Simulation summary

Task: estimate the r²SCAN result for NaLi3Ru4O8 (C2/m).
Answer: formation enthalpy -1.4 eV/atom

Q: What does PET-OMAD-S (machine-learned potential) give for a neutral Au monovacancy (site 4 of 6) in monoclinic Au₁₂Ba (C2/m) (26-atom supercell, Au-rich conditions)?
A: The formation enthalpy is 0.2 eV.

Q: What does rVV10 give for a sheet of HfSnS4 (Pmc21) (1 layer)?
A: The E_vac − E_CBM is 6.4 eV.

Task: estimate the HISS result for orthorhombic B₄La₃ (1 0 0) (Immm) (4.8 Å thick film).
Answer: electronic density of states near the Fermi level (within about 0.2 eV) 0.385 states/eV per atom

Task: estimate the AM05 result for Sc3RhGaAl2SnGe (Pm) (remark: doubtful: it includes the strain energy of another functional's geometry).
Answer: mixing enthalpy with respect to Amm2 Sc₃RhGaAl₂Ge₂ and Amm2 Sc₃RhGaAl₂Sn₂ 7.757 meV/atom

Q: What does r²SCAN give for a film, in (010) orientation, of AuCaZn₂ (thickness ≈ 10 Å, indices referred to the ordered cell, Li substituted for the outermost Ca)?
A: The electron work function is 3.7 eV.

Q: What does r²SCAN+D3(BJ) give for a freestanding sheet of trigonal NiSTe (P3m1) (number of layers: 1)?
A: The formation enthalpy is -0.1 eV/atom.

Task: estimate the GGA-PBEsol result for tetragonal MgNa₂Se₄Sn (I4̄).
Answer: reciprocal of the direction-averaged inverse hole effective mass 0.549 m₀, single-crystal elastic constant C11 51.47 GPa, single-crystal elastic constant C12 22.09 GPa, single-crystal elastic constant C13 21.70 GPa and single-crystal elastic constant C33 16.43 GPa

Q: What does TASK give for the (010) surface of In3Se2S2 (C2/m) (7.7 Å film)?
A: The ionization potential (IP) is 6.1 eV.

Task: estimate the HSE result for Si-site Ge (site 5 of 5) in monoclinic N₈Si₅Sn (Pm) (1 out of 10).
Answer: computed maximum bandgap in the neighbourhood of the Fermi energy 4.425 eV and computed gap between the highest occupied and lowest unoccupied levels 4.425 eV

Task: estimate the HSE result for tetragonal BiLaY (1 0 0) (I4/mmm) (8.9 Å thick film) (remark: doubtful: it includes the strain energy of another functional's geometry).
Answer: surface energy per unit area 0.8 J/m2

Task: estimate the r²SCAN result for a (11-20) film of Zr3O (about 11 Å thick, with Hf for the outermost Zr).
Answer: electronic density of states near the Fermi level (within about 0.2 eV) 0.693 states/eV per atom